Computed values

Calculations on an O atom (bonded to 2 In and 2 Zn; 3.82 Å from the defect) at an O vacancy (charge +2; the missing O was bonded to 3 In; nearest metals In at 1.9 Å, In at 2.3 Å, In at 2.3 Å, Ga at 3.0 Å and Ga at 3.5 Å) in amorphous InGaZnO4 (cooled at 3 K/ps) with DFT-r2SCAN (remark: not checked against measurements; a learned potential made the glass; without the cell's charged background, about 0.2 eV higher per unit of positive charge; with the core hole its sign may differ) yield an initial-state O 1s binding energy relative to the average for oxygen in the defect-free film of 0.65 eV and an O 1s binding energy shift in the initial-state approximation, relative to the same atom without the defect of 0.28 eV.